First-principles data

| formula | symmetry | system | theory | remark | result |
|---|---|---|---|---|---|
| Sc₂Zr₂O₇ | Fd-3m, No. 227 | - | DFT (PBEsol) | doubtful | hole mass (harmonic mean over directions) 1.100 m_e |
| LiLa₂O₃H | Immm, No. 71 | +1.5% shear strain between [100] and [010] | MS-PBEl | - | hole mass (harmonic mean over directions) 0.973 m_e |
| BiNO₂F₆ | Cmmm, No. 65 | - | HSE06+D3 | doubtful | hole mass (harmonic mean over directions) 3.977 m_e |
| MgCd3Zn2Se6 | Cm | -1% biaxial strain in the (001) plane | AK13 | - | hole mass (harmonic mean over directions) 0.591 m_e |
| MnZnGa₄O₈ | F-43m, No. 216 | -1% biaxial strain in the (111) plane | DFT (PBEsol) | doubtful | hole mass (harmonic mean over directions) 3.530 m_e |
| SnGeSi6 | I-4 | +2.4% biaxial strain in the (100) plane | DFT (r2SCAN) | - | hole mass (harmonic mean over directions) 0.168 m_e; energy relative to the unstrained cell 11.95 meV/atom; mean in-plane stress, positive in tension 3.541 GPa |
| YAlCO | R-3m, No. 166 | - | DFT (r2SCAN) | - | hole mass (harmonic mean over directions) 0.408 m_e |
| C₂N₂Te₃ | Pnma, No. 62 | - | hybrid DFT (HSE06) | doubtful | hole mass (harmonic mean over directions) 0.815 m_e |
| LaHfPO₆ | P312, No. 149 | - | DFT (r2SCAN) | - | hole mass (harmonic mean over directions) 1.198 m_e; shear modulus (Hill average) 66.18 GPa; Young's modulus (Hill average) 175.3 GPa; elastic constant C11 317.4 GPa; elastic constant C12 162.1 GPa |
| SrZrN₂ | I-42d, No. 122 | at 1.5 GPa | DFT (r2SCAN) | - | hole mass (harmonic mean over directions) 1.117 m_e |
| Pb4MgS3Se2 | I4mm | +1.5% shear strain between [100] and [001] | DFT (PBEsol) | doubtful | hole mass (harmonic mean over directions) 0.240 m_e |
| Mg₂TiO₄ | P-3m1, No. 164 | - | BLYP | - | hole mass (harmonic mean over directions) 2.696 m_e |